Calculated properties

amorphous SiO2 with an areal OH density of 4.1 groups/nm², reaction O-SiH(NMe2)2* + H2O → O-SiH(NMe2)(OH)* + HNMe2 (co-reactant's ligand exchange; following O-H* + SiH(NMe2)3 → O-SiH(NMe2)2* + HNMe2; the grafted Si is bonded to one O of the surface), 1.45 nm² cell / ωB97M-V//r2SCAN+rVV10 (remark: not checked against measurements; one patch of a glass that a learned potential made) / adsorption energy before reaction (negative if bound): -0.47 eV / reaction energy with both reactants and products at infinite separation: -0.26 eV
clean (0001) face of beta-Si3N4, etch step *Si + *NH2 + HF(g) → *Si-F + NH3(g) (HF turning NH2 into NH3; once the site has reacted with 2 HF), 1.50 nm² cell / rev-vdW-DF2//r2SCAN+rVV10 (remark: not checked against measurements; the surface is metastable, as it has a lower form) / reactant adsorption energy (negative if bound): -0.69 eV
Si(111) with a monolayer of H (one on each outermost Si atom), etch step (*Si)GeH2F + H(g) → *Si• + GeH3F(g) (H• breaking the last Ge-Si back bond, from the Ge side), 1.15 nm² cell / RPBE//r2SCAN+rVV10 (remark: not checked against measurements) / reactant adsorption energy (negative if bound): 0.02 eV / E_rxn (non-interacting products minus non-interacting reactants): -1.17 eV / energy of reaction from infinitely separated reactants to surface-bound products prior to desorption: -1.05 eV / E_des of the gaseous product: -0.12 eV
Si0.5Ge0.5(001)-2×1 with Cl surface coverage, in-plane lattice constant fixed to that of Si (ε = −2.0%), reaction SiH4(g) + Cl* → H* + SiH3Cl(g) (exchange with a surface group; the two bonds swap partners) at a surface Si atom, 2.36 nm² cell / r2SCAN+rVV10 (remark: not checked against measurements; one random arrangement of the alloy) / adsorption energy before reaction (negative if bound): -0.13 eV / reaction energy with both reactants and products at infinite separation: -0.02 eV / E_rxn with the gaseous product still adsorbed, relative to the separated reactants: -0.06 eV / energy required to desorb the gaseous product: 0.04 eV